Computed values

| Compound | Symmetry | System | Method | Remark | Result |
|---|---|---|---|---|---|
| CaPd2Zn2 | I4/mmm | (100) surface, 8.2 Å film | HSE06 | - | work function Φ 3.65 eV |
| InAu2Bi | Pmmn | Pb substituting for In, 1 in 8 | r²SCAN | - | energy of substitution 0.42 eV |
| SrPSe3 | P21/c | - | HSE12 | - | calculated minimum direct band gap 3.419 eV |
| PbBrI | R-3m | - | GW (G0W0 from PBEsol) | - | calculated maximum gap around the Fermi energy 2.863 eV; calculated energy of the lowest unoccupied state relative to the highest occupied state 2.863 eV |
| CdHgZn2Te4 | Cm | Bi_Hg center, 1 in 4 | r²SCAN | - | energy of substitution 1.47 eV |
| CaPdO3 | Cmcm | V_O[0] center (4-fold site), 30-atom cell, from the pure elements | optB86b-vdW | doubtful: it includes the strain energy of another functional's geometry | energy of formation 2.40 eV |
| EuGa4 | I4/mmm | Ga_Eu[0] center, 25-atom cell | PBEsol | - | electron spin polarization in an energy window around EF 68.68 %; total magnetization of the cell 27.37 μ_B; largest atomic spin magnetic moment 6.801 μ_B |
| Al3PAs2 | I-4m2 | V_Al[0] center (next to 4 As), 30-atom cell | PBEsol | - | total magnetization of the cell 1.052 μ_B; largest atomic spin magnetic moment 0.069 μ_B |
| FeCoGa | I4mm | neutral Fe vacancy, 27-atom cell, from the pure elements | PET-OMat-S (machine-learned potential) | - | energy of formation 0.95 eV |
| Cs2TaBr6 | Fm-3m | Ta_i[0] center, 36-atom cell, from the pure elements | LDA | doubtful: it includes the strain energy of another functional's geometry | energy of formation 2.70 eV |
| TaSn2SSe5 | Cm | F_i[0] center, 27-atom cell, from the pure elements | HSE06+D3(BJ) | doubtful: it includes the strain energy of another functional's geometry | energy of formation -1.74 eV |
| Sn3Si2C | Cm | - | PBEsol | - | reflectance (589 nm) 67.63 %; 589 nm refractive index 3.104; 589 nm extinction coefficient 4.638; 193 nm refractive index 0.897; 193 nm extinction coefficient 2.194 |